Computed values

crystal & symmetry & case & functional & density of states within about 0.4 eV of the Fermi energy [states/eV per atom] \\
\hline
Ti3PtC2 & P63/mmc & N substituting for C, 1 in 16 & TM & 0.544 \\